r2SCAN molecular dynamics run on MoS2, recoiling Mo atom, 2H polytype, bonded to 6 S, 150-atom cell at 0 K, at r2SCAN+rVV10's lattice, kicked about 3° off [-1010], 38° from pointing at a bonded neighbour, on a line that passes 1.5 Å from the S atom 1.9 Å ahead, one trajectory after a recoil of 42.8 eV finished: kinetic energy of the primary knock-on atom at 69.65 fs = 1.79 eV, kinetic energy of the primary knock-on atom at 102.13 fs = 1.47 eV, kinetic energy of the primary knock-on atom at 153.04 fs = 0.21 eV, kinetic energy of the primary knock-on atom at 228.46 fs = 0.66 eV, kinetic energy of the primary knock-on atom at 340.56 fs = 0.19 eV, kinetic energy of the primary knock-on atom at 512.82 fs = 0.25 eV
r2SCAN molecular dynamics run on aluminum antimonide (space group F-43m, #216), Al knock-on, 15.7 eV PKA bonded to 4 Sb, 144-atom supercell, 0 K, recoil along [1 1 0.17], 28° from the direction to a bonded neighbor, impact parameter 0.5 Å relative to the Al atom 4.3 Å ahead, single trajectory finished: kinetic energy of the primary knock-on atom at 3.19 fs = 15.17 eV, kinetic energy of the primary knock-on atom at 5.37 fs = 14.06 eV, kinetic energy of the primary knock-on atom at 7.65 fs = 12.15 eV, kinetic energy of the primary knock-on atom at 11.5 fs = 8.20 eV, kinetic energy of the primary knock-on atom at 16.16 fs = 6.92 eV, kinetic energy of the primary knock-on atom at 24.92 fs = 9.56 eV
r2SCAN molecular dynamics run on gallium phosphide (space group F-43m, #216), Ga knock-on, 13.1 eV PKA bonded to 4 P, 144-atom supercell, 0 K, recoil along [-1 1 0.2], 43° from the direction to a bonded neighbor, impact parameter 0.5 Å relative to the Ga atom 3.8 Å ahead, single trajectory finished: kinetic energy of the primary knock-on atom at 6.77 fs = 12.29 eV, kinetic energy of the primary knock-on atom at 8.7 fs = 11.81 eV, kinetic energy of the primary knock-on atom at 12.68 fs = 10.61 eV, kinetic energy of the primary knock-on atom at 19.11 fs = 8.87 eV, kinetic energy of the primary knock-on atom at 26.09 fs = 7.65 eV, kinetic energy of the primary knock-on atom at 39.08 fs = 5.41 eV